Calculations on VCu$_3$SeS$_3$ in R3m, rhombohedral with AM05 yield an average volume per atom of 19.6 Å^3/atom. With HISS, we obtain for the (010) surface of Sc2V2O7 in C2/m (4.4 Å film) a CBM depth below vacuum of 1.80 eV. Calculations on neutral O in an interstitial position (O$_\text{i}$) in AlIn$_4$AgSe$_8$ in P$\bar{4}$2m, tetragonal (28-atom supercell, elemental reference states) with MACE-MPA-0 (machine-learned potential) yield an energy of formation of -1.24 eV. With r2SCAN+rVV10, we obtain for neutral S on the Te site (S$_\text{Te}$) (site 2 of 3) in Ga$_8$Te$_3$Se$_4$S in Pm, monoclinic (32-atom supercell, elemental reference states) an energy of formation of -0.77 eV. With PBEsol, we obtain for a (001)-oriented surface of Bi$_2$LaSb$_2$ in Cmcm, orthorhombic (9.5 Å thin film) a mean NN distance of 3.027 Å, a geometric slab thickness excluding atomic radii of 9.105 Å and a shortest nearest-neighbor distance of 2.940 Å. With HSEsol, we obtain for a neutral vacant Sr site (Vac$_\text{Sr}$) (next to 6 Pd and 2 Si) in Pd$_3$Sr$_3$Si in P$\bar{1}$, triclinic (supercell size: 28 atoms) a DOS within ~0.4 eV of E$_F$ of 0.353 states/eV per atom. Calculations on Au$_2$Ag$_2$LaLi$_3$ in C2/m, monoclinic with PET-MAD-S 1.6 (machine-learned potential) yield an average volume per atom of 18.9 Å^3/atom. With LDA, we obtain for RbBrF$_2$ in R$\bar{3}$m, rhombohedral (remark: doubtful: it includes the strain energy of another functional's geometry) a formation energy from the elements of -1.99 eV per atom.